Computed values

Be2GaTi3 (No. 164), (10-10) surface, d_slab = 14.6 Å
functional: PBE
remark: doubtful: it includes the strain energy of another functional's geometry
surface energy: 1.94 J/m2

molybdenum phosphide (MoP) (No. 187), (11-20) surface, d_slab = 11.3 Å
functional: PET-OMAD-S (machine-learned potential)
surface energy: 2.54 J/m2

Y2ScGaN4 (R3m), (11-20) surface, 6.6 Å film
functional: r2SCAN+rVV10
surface energy: 2.10 J/m2

ordered Sn0.5Ge0.5O2 (No. 88), (0 0 1) surface, d_slab = 10.7 Å
functional: r2SCAN
surface energy: 0.66 J/m2

NiPtSi2 (No. 31), (1 0 0) surface, d_slab = 3.5 Å
functional: PBE
surface energy: 1.53 J/m2

AlBN2 (No. 156), (11-20) surface, d_slab = 7.2 Å
functional: vdW-DF
remark: doubtful: it includes the strain energy of another functional's geometry
surface energy: 1.26 J/m2

Cu (Fm-3m), (110) surface, 5.0 Å film
functional: PBE
surface energy: 2.00 J/m2
experimental value: Cu (Fm-3m): mean surface energy = 1.6 J/m² (solid just below melting point, approximate)

CoFe (No. 166), (11-20) surface, d_slab = 5.1 Å
functional: PBE
surface energy: 2.32 J/m2

PtPd3Ni2Si3 (Amm2), (010) surface, 5.3 Å film
functional: PBE
remark: doubtful: it includes the strain energy of another functional's geometry
surface energy: 1.97 J/m2

ordered Hf0.5Ti0.5O2 (No. 4), (0 0 1) surface, d_slab = 10.1 Å
functional: SevenNet-l3i5 (machine-learned potential)
surface energy: 2.11 J/m2

Cu3Au-type MnZn3, (1 1 1) surface, d_slab = 8.8 Å
functional: LDA
remark: not the ground state; doubtful: it includes the strain energy of another functional's geometry
surface energy: 1.49 J/m2

sodium ferrite (NaFeO2) (No. 166), (11-20) surface, d_slab = 7.1 Å
functional: PET-OMat-S (machine-learned potential)
surface energy: 1.16 J/m2

S2SeZn3 (No. 9), (0 1 0) surface, d_slab = 11.4 Å
functional: LDA
surface energy: 0.59 J/m2

chalcopyrite copper gallium diselenide, (1 1 0) surface, d_slab = 3.9 Å
functional: PBEsol
surface energy: 0.37 J/m2

tellurium-I, (10-11) surface, d_slab = 8.4 Å
functional: revTPSS
remark: doubtful: it includes the strain energy of another functional's geometry
surface energy: 0.46 J/m2

cubic strontium fluoride (No. 225), (1 1 1) surface, d_slab = 16.9 Å
functional: PW91
remark: doubtful: it includes the strain energy of another functional's geometry
surface energy: 0.35 J/m2
experimental value: surface energy = 0.42 J/m² (single crystal, (111) face, cleavage)

Al2Ni (No. 164), (11-20) surface, d_slab = 7.0 Å
functional: PBE
surface energy: 1.41 J/m2

tungsten digermanide (WGe2) (No. 139), (1 1 0) surface, d_slab = 9.4 Å
functional: LDA
remark: doubtful: it includes the strain energy of another functional's geometry
surface energy: 2.01 J/m2

C3Hf2Ta (No. 139), (0 0 1) surface, d_slab = 20.6 Å
functional: PBE
surface energy: 1.66 J/m2

LaMgSi (I41md), (110) surface, 6.1 Å film
functional: PET-OMat-S (machine-learned potential)
surface energy: 0.84 J/m2

CuLiPb (No. 194), (11-20) surface, d_slab = 4.7 Å
functional: PET-OMAD-S (machine-learned potential)
surface energy: 0.64 J/m2

GeMoSi (No. 107), (1 1 0) surface, d_slab = 9.1 Å
functional: LDA
surface energy: 2.25 J/m2

Pb4Se5Sn (No. 166), (11-20) surface, d_slab = 8.6 Å
functional: PBE
remark: doubtful: it includes the strain energy of another functional's geometry
surface energy: 0.26 J/m2

CsMn2P2 (No. 139), (1 0 1) surface, d_slab = 3.6 Å
functional: PBEsol
surface energy: 1.01 J/m2